Simulation summary

ordered Ge₁.₅Si₁.₅N₄ (P-6), point defect V_N× (next to 3 Ge), vs. pure elements, 28 atoms/cell / PBE+D3(BJ) (remark: doubtful: it includes the strain energy of another functional's geometry) / E_f 2.95 eV
GaAl3As2SbP (Pm), neutral As interstitial, 32-atom cell / r2SCAN meta-GGA (remark: doubtful) / net spin magnetic moment per cell 0.333 Bohr magnetons / maximum spin magnetic moment on a single atom 0.093 Bohr magnetons
ordered SnSe₁.₂₅S₀.₇₅ (Cm) / PBE+D3(BJ) / cell volume per atom 24.5 A^3/atom
BiLiI₄ (Imma) / DFT (PBEsol) / enthalpy of formation -1.04 eV/atom
BeCo₂Ti(110) surface (Fm-3m), d_slab = 5.9 Å / r2SCAN meta-GGA / vacuum work function 4.50 eV
ordered InP₀.₅Sb₀.₅(11-20) surface (R3m), d_slab = 8.7 Å / DFT (PBE) / VBM depth below vacuum 4.83 eV
SnSi₂(100) surface (Imma), H-capped slab of thickness 6.1 Å / PET-MAD-S 1.6 (machine-learned potential) / surface formation energy with respect to the bulk and H₂ molecules 0.272 J/m²
Cu (Fm-3m), (001) surface, 7.2 Å film / CHGNet 0.3.0 (machine-learned potential) / surface energy σ 1.02 J/m² [measured: Cu (Fm-3m): mean surface energy 1.72 J/m² (polycrystal)]
Al₂GaScP₄ (P4/mmm), point defect V_Ga×, in-plane strain: +3% biaxial, plane: (001), cell size: 32 atoms, μi = μi(pure element) / vdW-DF-cx (remark: doubtful: it includes the strain energy of another functional's geometry) / E_f 2.27 eV
CoMnEuAs₂ (I-4m2), point defect Ge_As, with 25% germanium / DFT (PBEsol) / cell parameter a 3.965 Å / unit-cell parameter c 10.30 Å / average of the 4 shortest interatomic distances from the doping site 2.324 Å / change in cell volume per atom -0.414 %
zinc-blende Si₀.₅Ge₀.₅(110) surface (F-43m), H-capped slab of thickness 9.9 Å / r2SCAN meta-GGA / EA 3.35 eV
AlSb(110) surface (F-43m), d_slab = 19.8 Å / DFT-LDA / VBM depth below vacuum 5.03 eV [measured: ionisation energy 5.22 eV (single crystal, (110) face, 2e+17 carriers per cm³, 300 K, p-type, photoemission threshold)]